Simulation summary

According to r²SCAN, NiRh4 [Immm] has a worst-axis ρ_0λ of 6.30 ×10⁻¹⁶ Ω m² and a charge-current spin polarization P_j of -30 %.